DFT results

Within r²SCANh, AuGaS2 in Ibam is found to have a V/N of 22.7 Å^3/atom. Within hybrid DFT (HSE06), ScTiO3 in #9 is found to have a V/N of 11.1 Å^3/atom. YAlSi2O4N2 in #15 was studied in DFT (r2SCAN), where its V/N equals 10.4 Å^3/atom. Within r²SCAN+rVV10, Cs2TlP7 in #9 is found to have a V/N of 30.9 Å^3/atom.